| Compound | Space group | Functional | Result |
|---|---|---|---|
| ordered Zr<sub>0.5</sub>Ti<sub>1.5</sub>As | I4mm | r2SCAN | ΔH<sub>f</sub> -1.00 eV atom⁻¹ |
| Lu<sub>3</sub>GaZr<sub>2</sub>F<sub>20</sub> | Pmn2<sub>1</sub> | r2SCAN | static ε<sub>r</sub> 6.1 |